Simulation summary

When Pca2₁ HfO2 with Si on 3.12% and Ce on 3.12% of the cation sites (stress-free, one quasi-random Hf30SiCeO64 cell) is calculated with r2SCAN+rVV10, the mean Born effective charge of Si is 4.37 e, the mean Born effective charge of Hf is 5.21 e, the mean Born effective charge of Ce is 5.44 e and the mean Born effective charge of O is -2.59 e.

We ran r2SCAN+rVV10 on silicon-doped Hf0.75Zr0.25O2, monoclinic P21/c polymorph, 6.25% cation-site doping (stress-free, one quasi-random Hf23Zr7Si2O64 cell) and found that its mean Born effective charge of Si is 4.08 e, its mean Born effective charge of Hf is 5.12 e, its mean Born effective charge of Zr is 5.21 e and its mean Born effective charge of O is -2.54 e.